Calculations on PbSnO3 [R3c] with r²SCAN yield a magnetization M of 0.00 μ_B/atom.